Calculated properties

According to TM, the (001) face of LaO (#217) (11.1 Å film) has a work function of 2.49 eV.
At the HISS level, the (001) surface of Hf2CuSi4 (Cmcm) (7.3 Å film) shows a work function of 4.32 eV.
At the DFT (PBEsol) level, the (001) face of BrCs2Hg (#63) (7.7 Å film) shows a work function of 2.03 eV.
According to DFT (r2SCAN), the (100) face of CdSe5Sn4 (#87) (4.7 Å film) has a work function of 4.38 eV.